- Co2Pt2PdNi (C2/m), P = 6 GPa: PBE DOS near E_F (about ±0.2 eV) 1.057 states/eV per atom, spin polarization near E_F -57.80 %, maximum site-projected spin moment 1.900 Bohr magnetons
- YCoGa5 (P4/mmm), P = 1.5 GPa: PBE DOS near E_F (about ±0.2 eV) 0.287 states/eV per atom
- NbMoN2 (P-3m1): LAK DOS near E_F (about ±0.2 eV) 0.375 states/eV per atom, mean magnitude of the group velocity on the Fermi surface 6.274 10⁵ m/s
- rock-salt TiN (Fm-3m): LDA DOS near E_F (about ±0.2 eV) 0.386 states/eV per atom, mean magnitude of the group velocity on the Fermi surface 7.556 10⁵ m/s, G_H 213.7 GPa, Young's modulus E in the Hill approximation 526.0 GPa, elastic stiffness c11 694.1 GPa, elastic stiffness c12 141.1 GPa [experimental value: shear modulus 192 GPa (cubic), Young's modulus 440 GPa, C11 625 GPa (cubic), C12 165 GPa (cubic)]